Calculated properties

CCSD(T)//PBE0-D3(BJ) gives the gas-phase reaction Ta(iBu)F4 → TaF4 + iBu a reaction enthalpy for bond cleavage at 298 K of 284.2 kJ mol⁻¹. ωB97X-D3(BJ) gives the transition state of the gas-phase protolysis MoOF4 + HN(CH3)2 → MoO(N(CH3)2)F3 + HF (singlet path) an abs(ν_imag) of 194 cm-1 and a Hirshfeld charge of the first reactant fragment of -0.09 e.